Calculated properties

Q: What does r²SCAN give for Ca2Ag2IrO6 (C2/m)?
A: The EFG asymmetry (Ag) is 0.14.

Task: estimate the r2SCAN+rVV10 result for La2AlTe (Cmcm).
Answer: Al-site Vzz -1.19 ×10²¹ V/m², EFG asymmetry (Al) 0.75, absolute value of eQV_zz/h at the aluminum nucleus 4.20 MHz, highest Al NQR frequency 1.16 MHz, Te-site Vzz -2.44 ×10²¹ V/m² and EFG asymmetry (Te) 0.72

Q: What does r²SCAN give for Na5Y4Si4O16F (I-4) (remark: signs depend on the cell's orientation)?
A: The r13 Pockels coefficient is -0.17 pm/V.

Q: What does r2SCAN+rVV10 give for cubic CsH(100) with a tetragonal NbP(001) overlayer?
A: The d_min (film–substrate) is 3.43 Å and the interface dipole barrier is 1.47 eV.

Task: estimate the r2SCAN+SOC result for marcasite iron disulphide (Pnnm) (remark: The undoped crystal's own electrons and holes change the coefficient by 10 μV/K or more up to 10¹⁸ per cm³ at 900 K, and the second set's often at heavier doping and lower temperature too. Those values hang on the gap, and on giving electrons and holes the same relaxation time. r2SCAN usually makes a gap too narrow. HSE06 gives these bands a gap of 2.23 eV).
Answer: intrinsic Seebeck coefficient along the a axis at 600 K 29 μV K⁻¹

Task: estimate the r2SCAN with HSE06 band edges result for Ti3Cu4 on AlGaSb2(001) (remark: this method failed its lab check).
Answer: Schottky barrier Φn 0.25 eV and Schottky barrier Φp 0.60 eV

Task: estimate the r2SCAN shifted to the HSE06 gap result for Ba5NbN4F2 (Amm2).
Answer: refractive index extrapolated to infinite wavelength 2.53, ion-clamped dielectric constant 6.40, optical constant n at 589 nm 2.22, static electronic birefringence 0.144, birefringence (λ = 589 nm) 0.384 and direct absorption onset at α = 1 μm⁻¹ 1.17 eV

Task: estimate the r²SCAN result for La3Ir3O11 (Pn-3).
Answer: Ir-site Vzz -20.7 ×10²¹ V/m², EFG asymmetry (Ir) 0.63, absolute value of eQV_zz/h at the iridium nucleus 408 MHz and highest Ir NQR frequency 217 MHz